Simulation summary

1. alpha-As<sub>2</sub>Se<sub>3</sub>, Si interstitial (Si<sub>i</sub>): r2SCAN+rVV10 with HSE06 band edges (remark: a lower state may be missing; such peaks were too low in GaN) vertical emission energy for radiative electron capture by the +2 state 0.80 eV
2. aqueous-phase scission of the indium–oxygen bond in In(OH)<sub>2</sub>(H<sub>2</sub>O)-OIn(OH)<sub>2</sub>(H<sub>2</sub>O) (a molecular model for In<sub>2</sub>O<sub>3</sub>) by the H<sub>2</sub>PO<sub>4</sub>⁻ ion, 3 further explicit waters, etchant at 1 mol/L, a path on which the metal first binds the new group: r2SCAN-D4/SMD//B3LYP-D4 (remark: this method missed its lab check; the change with temperature is unreliable; the metal has fewer neighbors than in many solids, so may react far more easily than its film; the metal may hold too few waters; ωB97M-V's barriers on metals are below measured ones; forms with a further bridge, which can be much lower, were left out) log10 of the pseudo-first-order Eyring rate constant per bond in s⁻¹ at 80 °C and 1 mol/L etchant 5.9, log10 of the pseudo-first-order Eyring rate constant per bond in s⁻¹ at 160 °C and 1 mol/L etchant 7.1
3. a-HfF<sub>4</sub>, reaction Hf(Me2amd)* + 3 F* → Hf vacancy + HfF3(Me2amd)(g) (Me2amd = N,N'-dimethylacetamidinate) at a top Hf atom (originally bonded to 6 F), 1.39 nm² cell: RPBE//r2SCAN+rVV10 (remark: not checked against measurements; one site of one small amorphous model) energy to desorb the etch product 0.82 eV
4. gas-phase dissociation Si(NHtBu)2 → Si(NHtBu) + NHtBu: ωB97M-V//ωB97X-D3(BJ) (remark: not checked against measurements) ΔE<sub>diss</sub>(0 K) 4.04 eV
5. gaseous TiCl3(NC4H8), name: trichloro(pyrrolidino)titanium: binary-encounter-Bethe (BEB) theory on Hartree-Fock orbitals with an ωB97M-V threshold (remark: not checked against measurements; Hartree-Fock's electronic state may differ from DFT's) Maxwellian-averaged ionization rate coefficient at an electron temperature of 2 eV 3.7e-16 m³/s, Maxwellian-averaged ionization rate coefficient at an electron temperature of 3 eV 3.5e-15 m³/s, Maxwellian-averaged ionization rate coefficient at an electron temperature of 5 eV 2.6e-14 m³/s, Maxwellian-averaged ionization rate coefficient at an electron temperature of 10 eV 1.5e-13 m³/s
6. a-InGaZnO<sub>4</sub>, In atom (bonded to 6 O; 3.52 Å from the defect) at an O vacancy holding two H (charge 0; as two H on metals; the missing O was bonded to 2 In, 1 Ga and 1 Zn; nearest metals In at 2.1 Å, Zn at 2.2 Å, Ga at 2.3 Å, In at 2.6 Å and Zn at 3.0 Å): r2SCAN (remark: not checked against measurements; a learned potential made the glass; with the core hole its sign may differ) In 1s XPS binding energy shift (initial-state approximation) referenced to the mean of all In sites in the defect-free film 0.09 eV, initial-state ΔBE(In 1s) vs. the same atom without the defect 0.11 eV
7. gaseous OsS⁺, sextet, cation of: osmium monosulfide: B2GP-PLYP-D3(BJ)//ωB97X-D3(BJ) (remark: the doublet is spin-contaminated, so the true gap may differ much; a ground state's spin is unsure) electronic energy difference, doublet minus sextet 0.81 eV
8. Ge wet-etch step modeled by Ge-Ge cleavage of the GeH(GeH<sub>3</sub>)F-GeH<sub>3</sub> cluster with F⁻(aq), 3 further explicit waters, etchant at 1 mol/L, associative path: LC-ωPBE-D3(BJ)/SMD//B3LYP-D4 (remark: this method missed its lab check; in ωB97M-V/SMD it lies below a neighboring minimum, so is no barrier from that side) Gibbs energy of the second transition state relative to the separated reactants (Ge-O forms and Ge-Ge breaks, 25 °C) 140.8 kJ/mol
9. surface reaction O<sub>2</sub>(ad) → 2 O(ad) on Rh(111) with coadsorbed CH<sub>2</sub>CHCH<sub>2</sub> (3.0 nm⁻²), 1.01 nm² cell: harmonic transition-state theory on r2SCAN+rVV10//rev-vdW-DF2 (remark: the same calculation in rev-vdW-DF2 missed its lab check on clean surfaces' barriers; any barrier to entering the layer is left out; the slab's lower magnetic state isn't used) log₁₀ of the reaction probability per gas-surface collision at 300 °C, without blocking by the layer 0.0
10. wurtzite GaN with 6.25% Zn and 2.08% W on the cation sublattice, stress-free, one quasi-random Ga44Zn3WN48 cell: HSE06 (remark: the same calculation in r2SCAN+rVV10 missed its lab check) optical dielectric constant normal to the c-axis 5.23, extraordinary component of the high-frequency dielectric tensor, E ∥ c 5.40
11. Ru(0001) (clean surface), bis(ethylcyclopentadienyl)ruthenium adsorbed on a full inhibitor layer of 3-hexyne (bound by hexyne → C6H9* + ½ H2; 3.2 per nm²), less one molecule per cell,, 1.57 nm² cell: transition-state theory on rev-vdW-DF2//r2SCAN+rVV10 (remark: not checked against measurements; with estimated vibrations) Arrhenius activation energy of molecular desorption at 250 °C 0.55 eV, base-10 logarithm of the rate constant for desorption of the intact molecule in s⁻¹ at 150 °C 11.7, base-10 logarithm of the rate constant for desorption of the intact molecule in s⁻¹ at 250 °C 13.0
12. indium gallium oxide (amorphous, 1 In per 1 Ga), O atom (neighbours Ga at 1.90 Å (which has 4 O), Ga at 1.96 Å (4 O), In at 2.27 Å (5 O), In at 2.32 Å (5 O); 2.5 Å from the defect) at an O vacancy (charge +2; the missing O was bonded to 1 In and 2 Ga; nearest metals In at 2.1 Å, Ga at 2.2 Å, Ga at 2.3 Å, Ga at 2.7 Å and Ga at 3.2 Å): LAK on r2SCAN geometries (remark: such values missed their lab check; a learned potential made the glass; includes a lasting rearrangement of the glass; the sign means little, as η is near 1) ¹⁷O QCC (C_Q) -1.76 MHz, EFG asymmetry parameter η 0.85
13. Ti at the Σ11 (332)[1-10] symmetric tilt grain boundary in bcc Mo, one solute atom per 0.93 nm²: RPBE (remark: only its sign in r2SCAN was checked against measurements) free-surface minus interface segregation energy per solute atom (Rice-Wang, negative = embrittling), with the most stable site on either fracture surface -0.22 eV
14. the aqueous reaction Br2 + GaCl2(AsH2)(H2O) → AsH2Br + GaBrCl2(H2O), undissociated molecules at 1 mol/L in pure water, no explicit solvent: DLPNO-CCSD(T)/CBS//B3LYP-D4 plus ωB97M-V/SMD solvation (remark: checked against only a few measurements) G(products) − G(reactants) at 25 °C -200.1 kJ mol⁻¹
15. amorphous In-Zn oxide (In:Zn = 1:3), Zn atom (neighbours O at 1.90, 1.97 and 1.99 Å; H at 1.70 Å; nearest metal Zn at 2.85 Å; 1.7 Å from the defect) at interstitial H (charge 0; as H on metal; nearest metals Zn at 1.6 Å, Zn at 1.7 Å, Zn at 2.8 Å, In at 2.9 Å and Zn at 3.4 Å): r2SCAN (remark: a learned potential made the glass; the structure isn't a minimum in HSE06; the isotropic part lacks core polarization; this form is never the stable one in HSE06) isotropic part of the ⁶⁷Zn hyperfine interaction -17.3 MHz, smallest-magnitude principal value of the ⁶⁷Zn hyperfine tensor -7.6 MHz, intermediate-magnitude principal component of the zinc-67 hyperfine interaction -17.8 MHz, largest-magnitude principal component of the zinc-67 hyperfine interaction -26.4 MHz
16. chromium-doped ZrO<sub>2</sub>, monoclinic P21/c polymorph, 12.5% cation-site substitution, 3.12% of O sites vacant as compensation, stress-free, one quasi-random Zr28Cr4O62 cell: HSE06 (remark: not checked against measurements) average high-frequency dielectric constant ε<sub>∞</sub> 4.54
17. the reaction Al(N(CH3)2)(CH3)* → Al(CH3)* + N(CH3)2* on Al/Sc-terminated Al3Sc(111): harmonic transition-state theory on RPBE//rev-vdW-DF2 (remark: the saddle has no imaginary mode on a rigid slab) lg(k<sub>fwd</sub>/s⁻¹) at 200 °C 7.5, lg(k<sub>fwd</sub>/s⁻¹) at 300 °C 8.6, lg(k<sub>fwd</sub>/s⁻¹) at 400 °C 9.3, log10 k<sub>b</sub> (s⁻¹ per site, unit coverages) at 300 °C 11.0
18. F⁺ + Mg + 2e⁻ channel in the electron ionization of gas-phase MgF: B2GP-PLYP-D3(BJ)//ωB97X-D3(BJ) (remark: not checked against measurements) minimum energy thermochemically required for the reaction at 0 K 21.86 eV
19. β-Si<sub>3</sub>N<sub>4</sub>(0001) terminated with 6.0 NH<sub>2</sub> and 6.0 NH groups per nm², reaction Ru(chd)(CO)3 → Ru(chd)(CO)2* + CO (neutral ligand's displacement; chd = 1,3-cyclohexadiene), 1.50 nm² cell: RPBE//r2SCAN+rVV10 (remark: not checked against measurements; a lower path may exist) E<sub>a</sub> from the adsorbed state 1.79 eV, saddle-point energy relative to the separated reactants 2.00 eV, backward barrier from the adsorbed products 0.18 eV, effective energy barrier including the desorption step (largest climb from any state to any later state) 2.00 eV
20. O-vacancy defect near the interface between SiO<sub>2</sub> and Si(110), 0.2 Å into the amorphous SiO2 from interface 1, at a site bonded to 2 Si: TASK (remark: one site in one model; one charge is only metastable; not converged with the cell's size; the same calculation in HSE06 missed its lab check) defect level (+2/+1) above E<sub>V</sub> of silicon -0.36 eV, defect level (+2/0) above E<sub>V</sub> of silicon -1.24 eV
21. the aqueous equilibrium [SiF3(OH)(H2O)2] ⇌ [SiF3(OH)2]⁻ + H2O + H⁺: PBE0-D3(BJ)/SMD//B3LYP-D4 with 12 explicit outer waters (remark: the same calculation in ωB97M-V/SMD missed its lab check; the method's mean absolute error on like measurements is 2.2 log units) pKa value at 25 °C -0.8
22. the gas-phase reaction SiMe3(NHSiMe3) + HF → SiMe3F + SiMe3(NH2): CCSD(T)//PBE0-D3(BJ) (remark: not checked against measurements; the barrier from the reactants' complex may be much higher) ΔH^‡ at 298 K for one step, referenced to isolated reactants 53.6 kJ mol⁻¹
23. adsorbed Bi atom (Bi_ad) on free-standing monolayer 1T-PtS<sub>2</sub>: r2SCAN+rVV10+SOC (remark: such values missed their lab check) charge-state transition level (1−/0) referenced to the VBM 1.58 eV, charge-state transition level (1−/0) under the CBM 0.44 eV, ε(0/-1) − E<sub>vac</sub> -5.02 eV
24. wurtzite AlN with 4.17% Sr and 4.17% Ge on the cation sublattice, stress-free, one quasi-random Al44Sr2Ge2N48 cell: HSE06 (remark: this method missed its lab check) computed band gap (counting any defect levels) 4.48 eV
25. Si, complex of substitutional Pd and the H interstitial (Pd<sub>Si</sub>–H<sub>i</sub>), net spin 1 μB at charge 0 and 0 μB at charge -1: HSE06 (remark: the spin is unsure; such values missed their lab check) structural relaxation energy of the q = 0 state from the atomic positions of the q = -1 state 0.19 eV, structural relaxation energy of the q = -1 state from the atomic positions of the q = 0 state 0.19 eV
26. cubic BAs, Co at the B position (Co<sub>B</sub>), net spin 2 μB at charge 0 and 3 μB at charge -1: HSE06 + one-dimensional multiphonon theory (remark: from an extrapolated curve; other routes probably dominate; such values missed their lab check badly, and real capture can be far faster) hole capture cross-section σ<sub>p</sub> at 300 K via direct multiphonon emission, defect charge q = -1 before capture 3.7e-16 cm², hole capture cross-section σ<sub>p</sub> at 150 K via direct multiphonon emission, defect charge q = -1 before capture 5e-17 cm², hole capture cross-section σ<sub>p</sub> at 450 K via direct multiphonon emission, defect charge q = -1 before capture 1.5e-15 cm², direct multiphonon rate coefficient for hole capture at T = 300 K into the defect with initial charge q = -1 6.3e-09 cm³/s, thermal activation energy of σ<sub>p</sub> near 300 K, hole capture by the defect in charge state -1 0.09 eV
27. amorphous MoO<sub>3</sub> with 4.1 × 10¹⁴ OH/cm² (model of Mo native oxide), MoOF4 adsorbed, 1.46 nm² cell: transition-state theory on optB88-vdW//r2SCAN+rVV10 (remark: not checked against measurements; one patch of a glass that a learned potential made) Arrhenius activation energy of molecular desorption at 250 °C 0.90 eV, base-10 logarithm of the rate constant for desorption of the intact molecule in s⁻¹ at 150 °C 6.2, base-10 logarithm of the rate constant for desorption of the intact molecule in s⁻¹ at 250 °C 8.3, base-10 logarithm of the rate constant for desorption of the intact molecule in s⁻¹ at 350 °C 9.6, base-10 logarithm of the rate constant for desorption of the intact molecule in s⁻¹ at 450 °C 10.6
28. cubic NiAl in Pm-3m, #221, ledge along [011] on the (100) surface terminated by the Al layer, unreconstructed, one layer high, from the vicinal (6 -1 1) surface with terraces 12.2 Å wide, lowest-energy edge termination in PBEsol at midway chemical potentials, whose least coordinated atom is Al with 7 neighbours, with 1 fewer Al atom per period than the crystal and its terraces would have: LDA on rescaled PBEsol geometries (remark: such dipoles came out smaller than the few measured ones) step dipole moment per repeat unit (positive when it reduces the work function) -0.195 D
29. product complex for the gas-phase ligand-exchange reaction ZrF<sub>4</sub> + AlI<sub>3</sub> → ZrF<sub>3</sub>I + AlFI<sub>2</sub>, singlet: PBE0-D3(BJ)//ωB97X-D3(BJ) (remark: not checked against measurements) ΔH_298 with respect to the isolated reactants -123.5 kJ mol⁻¹
30. gas-phase dissociation MoCl2(NCMe) → MoCl(NCMe) + Cl, NCMe: acetonitrile: r2SCAN-D4//ωB97X-D3(BJ) (remark: not checked against measurements; a ground state's spin is unsure) ΔE<sub>diss</sub>(0 K) 4.35 eV
31. amorphous Zr2Al2O7, reaction Al-O + NH3 → Al-NH2 + H-O of one molecule with one Al-O bond, at one 1.85 Å bond picked as typical, with the attacked Al bonded to 6 O, and the leaving O to 2 Al and 1 Zr at angles of 111° and 114° to the bond: rev-vdW-DF2 on r2SCAN+rVV10 geometries (remark: barely checked against measurements; a learned potential made the glass; other bonds change too; probably about 0.2 eV too low, to judge by coupled cluster on molecules; the search is unsure in glasses with a metal; the attacked bond doesn't fully break) E(TS) − E(free molecule) − E(empty glass) 2.70 eV, barrier to reaction from the molecule's energetically most favourable state beside the bond 0.28 eV
32. oxygen vacancy in amorphous In–Ga–Zn–O (In:Ga:Zn = 1:3:6), 154-atom sample no. 2: DD-PBE0 (remark: a learned potential made the glass; not checked against measurements; corrected for the glass's own relaxation) CTL (+2/0) depth from the CBM, most stable site at each charge 0.22 eV